Simulation summary

compound & symmetry & theory & result \\
\hline
CaLaSn2 & Amm2 & DFT-r2SCAN & magnetization M 0.00 μ_B/atom \\
Ca2BiCrO6 & Cmc21 & DFT-r2SCAN & D_calc 5.00 g/cm^3; decomposition energy ΔEd (compound minus competing phases) -21 meV atom⁻¹; cohesive energy of the solid 5.13 eV per atom \\